DFT results

ZrB₂ (space group P6/mmm, no. 191), Rh atom occupying a Zr lattice site by RPBE on r2SCAN geometries (remark: not checked against measurements; may not be converged with the cell's size) → solution energy (against bulk Rh and bulk Zr) 4.44 eV
Ti2CN (space group I41/amd), B trapped at a vacancy of N, B next to 6 Ti, one C atom moved from its own site to a site of N, including the vacancy's formation, B taken from α-rhombohedral B, removed N referred to the pure element by PBEsol on rescaled r2SCAN geometries (remark: not checked against measurements) → solution energy (without zero-point energy) 2.99 eV